First-principles data

crystal, space group, expt., theory, result
Cu6YO8, Fm-3m, -, r2SCAN, density 5.06 g/cm³; E_compound − E_competing phases 57 meV per atom; cohesive energy per atom 4.59 eV atom⁻¹; DOS(EF) 0.09 per eV per atom
Ga4As2O9, P2/m, -, r2SCAN, density 5.23 g/cm³; E_compound − E_competing phases 41 meV per atom; cohesive energy per atom 4.62 eV atom⁻¹
CoTeSe, P213, -, r2SCAN, density 7.62 g/cm³; E_compound − E_competing phases 22 meV per atom; cohesive energy per atom 3.40 eV atom⁻¹; DOS(EF) 0.31 per eV per atom
ordered Mg0.5Hg0.5As2, C2, -, r2SCAN, density 5.77 g/cm³; cohesive energy per atom 2.46 eV atom⁻¹
Ca3SiO, Pnma, -, r2SCAN, density 2.63 g/cm³; E_compound − E_competing phases -26 meV per atom; cohesive energy per atom 4.39 eV atom⁻¹
Ga4Zr10Sc2C7Br, P63/mmc, -, r2SCAN, density 6.12 g/cm³; E_compound − E_competing phases 27 meV per atom; cohesive energy per atom 6.39 eV atom⁻¹; DOS(EF) 0.28 per eV per atom
Pd3NaAsP5, Cc, -, r2SCAN, density 5.40 g/cm³; E_compound − E_competing phases 37 meV per atom; cohesive energy per atom 3.79 eV atom⁻¹
Ti5Cd4N4, P-3m1, -, r2SCAN, density 7.08 g/cm³; E_compound − E_competing phases 23 meV per atom; cohesive energy per atom 4.85 eV atom⁻¹; DOS(EF) 0.48 per eV per atom
ReCaNaO5, P4/nmm, -, r2SCAN, density 4.29 g/cm³; E_compound − E_competing phases 1 meV per atom; cohesive energy per atom 5.43 eV atom⁻¹
AlFe2B2, P4/mbm, -, r2SCAN, density 6.01 g/cm³; E_compound − E_competing phases 5 meV per atom; cohesive energy per atom 5.37 eV atom⁻¹; DOS(EF) 0.11 per eV per atom
beta-SnF2, -, "SnF2 (C2/c): cohesive energy 3.81 eV per atom (heats of formation); SnF2 (monoclinic, C2/c): density 4.85 g/cm³", r2SCAN, density 4.75 g/cm³; E_compound − E_competing phases 8 meV per atom; cohesive energy per atom 4.07 eV atom⁻¹
PdNiFe2, Pmma, -, r2SCAN, density 9.23 g/cm³; cohesive energy per atom 4.56 eV atom⁻¹; DOS(EF) 0.822 per eV per atom
ordered Rb0.5K0.5LiO, Pcca, -, r2SCAN+rVV10, density 3.13 g/cm³; E_compound − E_competing phases 4 meV per atom; cohesive energy per atom 3.37 eV atom⁻¹
Rh, Cmcm, "Rh (Fm-3m): density 12.3 g/cm³ (293 K), cohesive energy 5.75 eV per atom (0 K)", r2SCAN, density 12.26 g/cm³; E_compound − E_competing phases 76 meV per atom; cohesive energy per atom 5.36 eV atom⁻¹; DOS(EF) 1.40 per eV per atom
Hg3As4O12I2, P-1, -, r2SCAN+rVV10, density 6.75 g/cm³; E_compound − E_competing phases 17 meV per atom; cohesive energy per atom 3.49 eV atom⁻¹
AlSi4C4N, R3m, -, r2SCAN+rVV10, density 3.24 g/cm³; E_compound − E_competing phases 29 meV per atom; cohesive energy per atom 6.43 eV atom⁻¹
CuZn3Al2, P63/mmc, -, r2SCAN+rVV10, density 6.15 g/cm³; cohesive energy per atom 2.80 eV atom⁻¹; DOS(EF) 0.275 per eV per atom
CuCsS4, P212121, -, r2SCAN, density 3.36 g/cm³; E_compound − E_competing phases 1 meV per atom; cohesive energy per atom 3.26 eV atom⁻¹
Sc3SbTe, Pnma, -, PBEsol, density 5.46 g/cm³; E_compound − E_competing phases 79 meV per atom; DOS(EF) 1.00 per eV per atom
MgAgNaSiO4, Pc, -, r2SCAN, density 3.99 g/cm³; cohesive energy per atom 5.01 eV atom⁻¹
Cu2NiAlS4, I-4, -, r2SCAN, density 3.98 g/cm³; E_compound − E_competing phases 25 meV per atom; cohesive energy per atom 4.14 eV atom⁻¹
Pr3CBr5, C2/m, -, r2SCAN+rVV10, density 5.12 g/cm³; E_compound − E_competing phases 15 meV per atom
AlGaTeO6, P42nm, -, r2SCAN, density 5.92 g/cm³; E_compound − E_competing phases 3 meV per atom; cohesive energy per atom 4.88 eV atom⁻¹
Zn4Sb2Te3, P2221, -, r2SCAN+rVV10, density 5.53 g/cm³; E_compound − E_competing phases 48 meV per atom; cohesive energy per atom 2.53 eV atom⁻¹